1. α-AsRh2: r²SCAN Rh RMS displacement per axis at 0 K 0.033 Å, As RMS displacement per axis at 0 K 0.035 Å
2. Ti4N3 in Cmmm: r²SCAN Ti RMS displacement per axis at 0 K 0.038 Å, N RMS displacement per axis at 0 K 0.049 Å
3. Ba3In2MoO9 in Immm: r²SCAN Ba RMS displacement per axis at 0 K 0.037 Å, In RMS displacement per axis at 0 K 0.031 Å, Mo RMS displacement per axis at 0 K 0.030 Å, O RMS displacement per axis at 0 K 0.064 Å
4. K3MoO3(PO4) in C2/m: r²SCAN K RMS displacement per axis at 0 K 0.062 Å, Mo RMS displacement per axis at 0 K 0.038 Å, P RMS displacement per axis at 0 K 0.045 Å, O RMS displacement per axis at 0 K 0.066 Å
5. Cu2Nb8O21 in C2/m: r²SCAN Cu RMS displacement per axis at 0 K 0.056 Å, Nb RMS displacement per axis at 0 K 0.031 Å, O RMS displacement per axis at 0 K 0.055 Å
6. CrDy4Ga12 in Im-3m: r²SCAN Dy RMS displacement per axis at 0 K 0.034 Å, Cr RMS displacement per axis at 0 K 0.045 Å, Ga RMS displacement per axis at 0 K 0.045 Å
7. CsSe3TmZn in Cmcm: r2SCAN+rVV10 Cs RMS displacement per axis at 0 K 0.049 Å, Tm RMS displacement per axis at 0 K 0.036 Å, Zn RMS displacement per axis at 0 K 0.048 Å, Se RMS displacement per axis at 0 K 0.043 Å
8. BaSb2B4O12 in C2/c: r²SCAN Ba RMS displacement per axis at 0 K 0.043 Å, Sb RMS displacement per axis at 0 K 0.029 Å, B RMS displacement per axis at 0 K 0.053 Å, O RMS displacement per axis at 0 K 0.057 Å
9. As4GeSnZn2 in I-4: r²SCAN Zn RMS displacement per axis at 0 K 0.048 Å, Sn RMS displacement per axis at 0 K 0.038 Å, Ge RMS displacement per axis at 0 K 0.041 Å, As RMS displacement per axis at 0 K 0.041 Å
10. IrSbTe in P2_13: r²SCAN Ir RMS displacement per axis at 0 K 0.027 Å, Sb RMS displacement per axis at 0 K 0.031 Å, Te RMS displacement per axis at 0 K 0.031 Å
11. Lu2O5Zr in Cmcm: r²SCAN Lu RMS displacement per axis at 0 K 0.029 Å, Zr RMS displacement per axis at 0 K 0.032 Å, O RMS displacement per axis at 0 K 0.056 Å
12. copper selenophosphate (Cu3PSe4) in I-42m: r²SCAN Cu RMS displacement per axis at 0 K 0.053 Å, P RMS displacement per axis at 0 K 0.048 Å, Se RMS displacement per axis at 0 K 0.043 Å
13. CaO3Sn2 in Pnma: r2SCAN+rVV10 Ca RMS displacement per axis at 0 K 0.048 Å, Sn RMS displacement per axis at 0 K 0.039 Å, O RMS displacement per axis at 0 K 0.061 Å
14. orthorhombic O4Pr2SiTe: r²SCAN Pr RMS displacement per axis at 0 K 0.034 Å, Si RMS displacement per axis at 0 K 0.040 Å, O RMS displacement per axis at 0 K 0.055 Å, Te RMS displacement per axis at 0 K 0.038 Å
15. Ca2MgPtO6 in P21/c: r²SCAN Ca RMS displacement per axis at 0 K 0.049 Å, Mg RMS displacement per axis at 0 K 0.049 Å, Pt RMS displacement per axis at 0 K 0.026 Å, O RMS displacement per axis at 0 K 0.057 Å
16. CeP12Ru4 in Im-3: r²SCAN Ce RMS displacement per axis at 0 K 0.038 Å, Ru RMS displacement per axis at 0 K 0.029 Å, P RMS displacement per axis at 0 K 0.043 Å
17. MgTeO4 in Cmmm: r²SCAN Mg RMS displacement per axis at 0 K 0.049 Å, Te RMS displacement per axis at 0 K 0.028 Å, O RMS displacement per axis at 0 K 0.053 Å
18. IrGeP in Pmn21: r²SCAN Ir RMS displacement per axis at 0 K 0.026 Å, Ge RMS displacement per axis at 0 K 0.036 Å, P RMS displacement per axis at 0 K 0.041 Å
19. Ag2GeTe3 in Cmc21: r2SCAN+rVV10 Ag RMS displacement per axis at 0 K 0.056 Å, Ge RMS displacement per axis at 0 K 0.045 Å, Te RMS displacement per axis at 0 K 0.045 Å
20. bandylite (BClCuH4O4): r²SCAN Cu RMS displacement per axis at 0 K 0.045 Å, H RMS displacement per axis at 0 K 0.137 Å, B RMS displacement per axis at 0 K 0.055 Å, O RMS displacement per axis at 0 K 0.060 Å, Cl RMS displacement per axis at 0 K 0.063 Å
21. CrF8In2Ti in P-1: r2SCAN+U+rVV10 In RMS displacement per axis at 0 K 0.051 Å, Cr RMS displacement per axis at 0 K 0.040 Å, Ti RMS displacement per axis at 0 K 0.042 Å, F RMS displacement per axis at 0 K 0.067 Å
22. yttrium oxyorthogermanate (Y2GeO5) in C2/c: r²SCAN Y RMS displacement per axis at 0 K 0.036 Å, Ge RMS displacement per axis at 0 K 0.035 Å, O RMS displacement per axis at 0 K 0.059 Å
23. CrLaO6Te in P-31c: r2SCAN+U La RMS displacement per axis at 0 K 0.035 Å, Cr RMS displacement per axis at 0 K 0.037 Å, Te RMS displacement per axis at 0 K 0.029 Å, O RMS displacement per axis at 0 K 0.056 Å
24. B2Ge2O8Sr in Pnma: r²SCAN Sr RMS displacement per axis at 0 K 0.041 Å, Ge RMS displacement per axis at 0 K 0.034 Å, B RMS displacement per axis at 0 K 0.051 Å, O RMS displacement per axis at 0 K 0.057 Å